DFT results

We ran DFT (r2SCAN) on a neutral O vacancy (site 11 of 12) in PbBi3Fe3TiO12 (space group P1) (40-atom cell) (remark: not the ground state) and found that its total spin magnetic moment of the cell is 28 Bohr magnetons and its maximum local spin moment is 3.857 Bohr magnetons.
We ran DFT-PBEsol on neutral interstitial copper in trigonal Cl6KMnSb (space group P312) (27 atoms per supercell) and found that its total spin magnetic moment of the cell is 14 Bohr magnetons and its maximum local spin moment is 4.374 Bohr magnetons.
We ran r²SCAN+D3(BJ) on aluminum-site tin (next to 1 C and 3 N) in rhombohedral Al6C3N2 (space group R-3m) (on 1 of 24 sublattice sites) (remark: doubtful) and found that its total spin magnetic moment of the cell is 0.120 Bohr magnetons and its maximum local spin moment is 0.002 Bohr magnetons.
When Ba substituting for Cs in CsTe (space group Pbam) (25% Ba) is calculated with DFT (r2SCAN), the total spin magnetic moment of the cell is 1 Bohr magnetons and the maximum local spin moment is 0.385 Bohr magnetons.
When copper-site zinc in orthorhombic copper(III) oxide (space group Fdd2) (on 1 of 12 sublattice sites) is calculated with vdW-DF2 (remark: doubtful: a missing or small moment may come from starting with too little spin, or none), the total spin magnetic moment of the cell is 0.000 Bohr magnetons and the maximum local spin moment is 0.000 Bohr magnetons.
We ran DFT (LDA) on silver-site lead in monoclinic AgBrH3N (space group P2_1/m) (on 1 of 8 sublattice sites) and found that its total spin magnetic moment of the cell is 0.999 Bohr magnetons and its maximum local spin moment is 0.417 Bohr magnetons.
When a neutral Br vacancy (site 1 of 2) in NaAg2SbBr6 (space group R3) (30-atom cell) is calculated with PBEsol+SOC, the total spin magnetic moment of the cell is 0.997 Bohr magnetons, the maximum local spin moment is 0.326 Bohr magnetons and the maximum absolute site-resolved orbital moment m_orb is 0.038 Bohr magnetons.
We ran DFT-PBEsol on copper-site gold in monoclinic Cu2GeO4 (space group C2/c) (on 1 of 8 sublattice sites) (remark: doubtful: it relaxed to a cell whose proportions differ from the given one's by over 8%) and found that its total spin magnetic moment of the cell is 0.658 Bohr magnetons and its maximum local spin moment is 0.519 Bohr magnetons.
We ran DFT (LDA) on iodine-site sulfur in matlockite-type BaFI (space group P4/nmm) (25% S doping) and found that its total spin magnetic moment of the cell is 1 Bohr magnetons and its maximum local spin moment is 0.750 Bohr magnetons.
We ran DFT (r2SCAN) on a neutral Cu interstitial in FrCu3S2 (space group P-3m1) (36-atom cell) and found that its total spin magnetic moment of the cell is 1 Bohr magnetons and its maximum local spin moment is 0.152 Bohr magnetons.
When copper-site palladium in stannite Cu2GeHgS4 (space group I-42m) (on 1 of 8 sublattice sites) is calculated with r²SCAN0 (remark: doubtful), the total spin magnetic moment of the cell is 1 Bohr magnetons and the maximum local spin moment is 0.473 Bohr magnetons.
When magnesium-site gold in orthorhombic MgO8Si2Zn3 (space group Imm2) (on 1 of 4 sublattice sites) is calculated with DFT (LDA), the total spin magnetic moment of the cell is 1 Bohr magnetons and the maximum local spin moment is 0.315 Bohr magnetons.
When Ag substituting for Zn (site 3 of 3) in Zn3Mo2O9 (space group P21/m) (1 in 6) is calculated with DFT-PBEsol, the total spin magnetic moment of the cell is 1 Bohr magnetons and the maximum local spin moment is 0.440 Bohr magnetons.
When neutral interstitial hydrogen in tetragonal aluminum monoxycarbide (space group I-42d) (32 atoms per supercell) is calculated with TASK (remark: doubtful), the total spin magnetic moment of the cell is 0.324 Bohr magnetons and the maximum local spin moment is 0.007 Bohr magnetons.
When the neutral phosphorus vacancy (site 5 of 8) in monoclinic Al3Ga5P8 (space group Cm) (32 atoms per supercell) is calculated with DFT (LDA) (remark: doubtful), the total spin magnetic moment of the cell is 0.000 Bohr magnetons and the maximum local spin moment is 0.000 Bohr magnetons.
When fluorine-site oxygen in rutile magnesium fluoride (space group P4_2/mnm) (6.25% O doping) is calculated with DFT (r2SCAN), the total spin magnetic moment of the cell is 1 Bohr magnetons and the maximum local spin moment is 0.804 Bohr magnetons.
When magnesium-site phosphorus in ilmenite-type magnesium metagermanate (on 1 of 8 sublattice sites) is calculated with HLE17, the total spin magnetic moment of the cell is 0.995 Bohr magnetons and the maximum local spin moment is 0.389 Bohr magnetons.
We ran GAM on sodium-site calcium in orthorhombic AuNa2O2Rb (space group Pnnm) (on 1 of 16 sublattice sites) (remark: doubtful) and found that its total spin magnetic moment of the cell is 0.250 Bohr magnetons and its maximum local spin moment is 0.013 Bohr magnetons.
When gallium-site mercury (site 2 of 4) in trigonal Al4Ga4Se7Te (space group P3m1) (on 1 of 16 sublattice sites) is calculated with r²SCAN+rVV10 (remark: doubtful: the moment doesn't fit the electron count, so bands are partly filled on this k-mesh), the total spin magnetic moment of the cell is 0.558 Bohr magnetons and the maximum local spin moment is 0.039 Bohr magnetons.
We ran DFT-PBEsol on silver-site lead in tetragonal silver iron sulfide (space group I-42d) (on 1 of 16 sublattice sites) (remark: doubtful) and found that its total spin magnetic moment of the cell is 0.152 Bohr magnetons and its maximum local spin moment is 2.808 Bohr magnetons.
We ran DFT-PBEsol on oxygen-site phosphorus (site 3 of 7) in monoclinic GeLa2O9Zr2 (space group C2/m) (on 1 of 18 sublattice sites) and found that its total spin magnetic moment of the cell is 1 Bohr magnetons and its maximum local spin moment is 0.376 Bohr magnetons.
We ran DFT-PBEsol on a neutral Mg vacancy in Li2MgMnF6 (space group R3) (40-atom cell) and found that its total spin magnetic moment of the cell is 18 Bohr magnetons and its maximum local spin moment is 4.296 Bohr magnetons.
When cadmium-site antimony in monoclinic Ag2CdSSe3Si (space group Cm) (on 1 of 4 sublattice sites) is calculated with DFT-PBEsol (remark: doubtful), the total spin magnetic moment of the cell is 0.250 Bohr magnetons and the maximum local spin moment is 0.073 Bohr magnetons.
We ran hybrid DFT (HSE06) on neutral antisite iron on the aluminum sublattice in cubic Al2FeMn (space group Fm-3m) (32 atoms per supercell) (remark: doubtful) and found that its total spin magnetic moment of the cell is 50.12 Bohr magnetons.